## Y4NiZn3 (P4/mmm)
DFT (r2SCAN) results
interband imaginary permittivity ε″ at 0.5 eV: 56
interband imaginary permittivity ε″ at 0.75 eV: 35
interband imaginary permittivity ε″ at 1 eV: 27
interband imaginary permittivity ε″ at 1.25 eV: 13
interband imaginary permittivity ε″ at 1.5 eV: 12
interband imaginary permittivity ε″ at 2 eV: 13

## Sr2RhPtGa4 (Amm2)
DFT (r2SCAN) results
electronic DOS at the Fermi energy: 0.46 per eV per atom

## BaGe6 (Cmcm)
DFT (r2SCAN) results
R(450 nm): 58 %
R(550 nm): 54 %
R(633 nm): 53 %
R(650 nm): 53 %

## Hf2Ni2Sn (P4/mbm)
DFT (r2SCAN) results
unscreened plasma frequency: 3.88 eV
rms electron group velocity at E_F: 5.12 ×10⁵ m/s
product of resistivity and mean free path: 17.1 ×10⁻¹⁶ Ω m²
minimum plasma energy ħω_p: 2.44 eV
largest intraband plasma frequency: 5.77 eV
ρλ along the most favorable axis: 8.05 ×10⁻¹⁶ Ω m²

## Ba2Sr3Al5Sn (P-6m2)
DFT (r2SCAN) results
ρλ along the worst axis: 42.3 ×10⁻¹⁶ Ω m²

## HoRuB2 (Pnma)
DFT (r2SCAN) results
real permittivity ε′ at 633 nm: 8.4
absorptive part ε_2 of the complex permittivity for 633 nm light: 23

## SrHf2N3 (Immm)
DFT (r2SCAN) results
remark: metallic, and in good metals electrons carry most of the heat
ratio of bulk modulus to shear modulus: 1.86
longitudinal wave velocity: 5.51 km s⁻¹
shear sound velocity: 3.08 km s⁻¹
mean sound velocity v_m: 3.43 km s⁻¹
Debye temperature: 418 K
amorphous limit of the lattice thermal conductivity: 1.1 W m-1 K-1

## Ag7Sb9O25 (R3m)
DFT (r2SCAN) results
energy above the convex hull: 46 meV/atom
cohesion energy: 3.94 eV/atom
theoretical density: 6.91 g/cm^3
spin-orbit-corrected formation energy per atom: -1.145 eV/atom

## Rb2MnGeTe4 (I-42m)
r2SCAN+rVV10 shifted to the HSE06 gap results
n_∞: 2.56
electronic dielectric constant: 6.57
index of refraction at 589 nm: 3.10
long-wavelength Δn: 0.305
Δn(589 nm): 0.644
photon energy at which the direct absorption coefficient reaches 1 μm⁻¹: 1.80 eV

## Pu2AsS (R-3m)
DFT (r2SCAN) results
plutonium 6d occupation number per atom: 2.2
plutonium 5f occupation number per atom: 5.4
barycentre of the filled part of the Pu 5f band referenced to the Fermi energy: -1.00 eV
arsenic 4s occupation number per atom: 1.3
barycentre of the filled part of the As 4s band referenced to the Fermi energy: -10.41 eV
arsenic 4p occupation number per atom: 3.5

## NaHgPO4 (Cmcm)
r2SCAN + spin-orbit coupling results
spin splitting of the valence band: 0.00 meV
VB spin-splitting coefficient α: 0.00 eV Å
conduction band spin-splitting energy: 0.00 meV
conduction band spin splitting parameter α_c: 0.00 eV Å

## Zr2B (Cmcm)
DFT (r2SCAN) results
electronic DOS at the Fermi energy: 0.69 per eV per atom